Calculated properties

At the r²SCAN level, Na2CdZrS4 [P2/m] shows an average Bader charge of Na of 0.86 e, an average Bader charge of Cd of 1.02 e, an average Bader charge of Zr of 2.24 e and an average Bader charge of S of -1.25 e.
According to r²SCAN, SrMg4Pt [Pmma] has an average Bader charge of Sr of 1.24 e, an average Bader charge of Mg of 0.80 e and an average Bader charge of Pt of -4.44 e.
At the r2SCAN+rVV10 level, Cs3YTh2S6 [C2/m] shows an average Bader charge of Cs of 0.73 e, an average Bader charge of Y of 1.92 e, an average Bader charge of Th of 2.19 e and an average Bader charge of S of -1.41 e.
According to r²SCAN, HoCuS2 [Pnma] has an average Bader charge of Ho of 1.95 e, an average Bader charge of Cu of 0.49 e and an average Bader charge of S of -1.22 e.